First-principles data

Task: estimate the r2SCAN+rVV10 result for interstitial H in Mg3Te2Se in Cc.
Answer: binding energy of a single interstitial H atom -1.87 eV, volume occupied by a single inserted H atom 2.2 Å^3 and net cell magnetic moment change ΔM for one added H atom 1 Bohr magnetons